Computed values

| crystal | symmetry | system | lab value | functional | remark | result |
|---|---|---|---|---|---|---|
| GaZn2Li2Sb | Pm | - | - | r2SCAN+SOC | - | density of electronic states g(E) within roughly 0.4 eV on either side of the Fermi level 0.164 states/eV per atom |
| ZnPt3O6 | Cmmm | neutral hydrogen interstitial defect, supercell of 30 atoms | - | HSE06 hybrid DFT | doubtful | net spin magnetic moment per cell 0.008 μB; maximum local spin moment 0.001 μB |
| L10 GaTi(1 0 1) | - | slab thickness = 9.1 Å | - | SCAN | - | density of electronic states g(E) within roughly 0.2 eV on either side of the Fermi level 0.916 states/eV per atom |
| CuAl | C2/m | - | CuAl (η2, C2/m): formation enthalpy -39.9 kJ/mol | GGA-PBE | - | enthalpy of formation -0.13 eV atom⁻¹ |
| In2Al3As4P | Imm2 | - | - | PBE+D3 | - | effective mass of electrons 0.09 m0 |
| Hf2N2S | P6_3/mmc | - | - | PET-OMAD-S (machine-learned potential) | - | G_H 75.96 GPa; E_VRH 199.1 GPa; elastic modulus C11 295.1 GPa; elastic modulus C12 164.8 GPa; elastic modulus C13 99.55 GPa; elastic modulus C33 270.2 GPa |
| ε-GaTe | - | ultrathin sheet, 2 ML | - | rev-vdW-DF2 | - | cleavage energy 0.24 J/m^2 |
| TiO2-II(0 1 0) | - | slab thickness = 5.6 Å | TiO2 (rutile, P42/mnm): mean surface energy 2.2 J/m² (calorimetry) | Buckingham (force field) | - | surface energy σ 1.83 J/m^2 |
| Ge3Si2C | Cm | - | - | GFN1-xTB (tight binding) | - | density of electronic states g(E) within roughly 0.4 eV on either side of the Fermi level 0.071 states/eV per atom |
| Ga5InTe6 | Cm | - | - | PBE+D3(BJ) | - | V/N 30.7 Å3/atom |
| TeSeO6 | P2_1/c | - | - | GGA-PBEsol | doubtful: it includes the strain energy of another functional's geometry | formation energy referenced to the Pnma phases of TeO3 and SeO3 7.809 meV atom⁻¹ |
| Ni5Pt(1 1 0) | Pmmm | slab thickness = 6.3 Å | - | GGA-PBE | - | total magnetic moment per atom 0.68 μB/atom |
| Ni2CoSi4Ge2 | Imm2 | - | - | MACE-MPA-0 (machine-learned potential) | - | G_H 48.33 GPa; E_VRH 130.7 GPa; highest Gamma-point phonon wavenumber of the calculated cell 339.7 cm-1; formation energy referenced to the Immm phases of CoNi2Si6 and CoNi2Ge6 29.14 meV atom⁻¹; polycrystalline Poisson's ratio ν (Hill average) 0.352; longitudinal wave velocity of the polycrystalline aggregate 6.102 km s⁻¹ |
| wurtzite ZnSe(10-10) | P6_3mc | slab thickness = 3.5 Å | ZnSe (F-43m): surface energy 0.6 J/m² ((110) face, fracture energy, fracture experiments) | PBEsol+D3(BJ) | doubtful: it includes the strain energy of another functional's geometry | surface energy σ 0.61 J/m^2 |
| orthorhombic ZnGeN2(1 0 0) | Pna2_1 | slab thickness = 11.0 Å | - | GGA-PBE | - | EA 4.52 eV |
| MoHfN2 | P-6m2 | - | - | MACE-MPA-0 (machine-learned potential) | - | incompressibility 280 GPa |
| TiZrN(1 0 0) | Pmn2_1 | slab thickness = 6.3 Å | - | DFT-LDA | - | mean nearest-neighbour (NN) spacing 2.015 Å; height difference between the highest and lowest nuclei in the film 4.642 Å; closest atom–atom distance 1.895 Å |
| Zr3GeO8 | I-42m | neutral zirconium vacancy (4-fold site), 24-atom supercell, elemental reference states | - | SevenNet-l3i5+D3(BJ) (machine-learned potential) | - | defect formation energy 16.77 eV |
| Na6O2BrCl | Fm-3m | neutral sodium vacancy, supercell of 40 atoms | - | r2SCAN meta-GGA | - | net spin magnetic moment per cell 0.995 μB; maximum local spin moment 0.343 μB |
| NiCoSi2As2(11-20) | R3m | slab thickness = 8.2 Å | - | GGA-PBE | - | vacuum work function 4.60 eV |
| Ba2SO5 | C2/m | - | - | GGA-PBE | - | mean interatomic distance between barium and its 3 nearest neighbouring atoms 2.579 Å |
| GeCrTe3 | R-3 | ultrathin sheet, 1L | - | PBE+D3(BJ) | - | cleavage energy 0.44 J/m^2 |
| In2CdSe3S | P1 | - | - | MACE-MPA-0+D3(BJ) (machine-learned potential) | - | transverse acoustic velocity v_T in polycrystalline form 1.683 km s⁻¹; Debye temperature from elastic constants 184.7 K |
| InGaPAs | Cm | - | - | WC | - | enthalpy of formation -0.25 eV atom⁻¹ |